Calculated properties

r2SCAN+rVV10 predicts that the band of the O-H stretch of weakly hydrogen-bonded OH bonded to Ga (6 modes per cell) on GaN(10-10) passivated with one OH group on every outermost Ga and one H atom on every outermost N (1.0 nm² cell) has an intensity-weighted ⟨ν̃_harm⟩ of 3707 cm⁻¹ and a harmonic frequency with H replaced by D of 2699 cm⁻¹.